First-principles data

Q: What does HISS give for a vacant O site near the interface of the HfO$_{2}$/SiO$_{2}$ stack on the (001) face of Si (2.3 Å into the a-SiO$_{2}$ layer from interface 3, its second interface with HfO$_{2}$, bonded to 2 Si) (remark: one site in one model; one charge is only metastable; not converged with the cell's size; the same calculation in HSE06 missed its lab check)?
A: The (+1/0) charge transition level above the Si VBM is -0.83 eV.

Q: What does TASK give for N on Si's site near the interface of SiO2 on Si(001) (model 2) (0.8 Å into the a-SiO$_{2}$ from interface 1) (remark: one site in one model; includes a wider rearrangement of the stack; its rebonding leaves an atom further out short of a bond; its depth differs with its charge; the same calculation in HSE06 missed its lab check)?
A: The (+1/-1) charge transition level above the Si VBM is 0.51 eV.

Q: What does TASK give for a vacant O site near the interface of the Hf$_{0.5}$Zr$_{0.5}$O$_{2}$/SiO$_{2}$ stack on the (001) face of Si (0.1 Å on the Hf$_{0.5}$Zr$_{0.5}$O$_{2}$ side of interface 2, the first interface of SiO$_{2}$ with Hf$_{0.5}$Zr$_{0.5}$O$_{2}$) (remark: one site in one model; one charge is only metastable; the glass itself may hold the carrier; the same calculation in HSE06 missed its lab check)?
A: The (0/-1) charge transition level above the Si VBM is 1.05 eV.

Q: What does HSE06 give for O-vacancy defect near the interface between HfO$_{2}$ and Si(001) (d = 6.5 Å from interface 1 (upper Si(001)/a-HfO$_{2}$ interface) into amorphous HfO$_{2}$) (remark: one site in one model; one charge is only metastable; this method missed its lab check)?
A: The (+1/0) charge transition level above the Si VBM is 1.37 eV.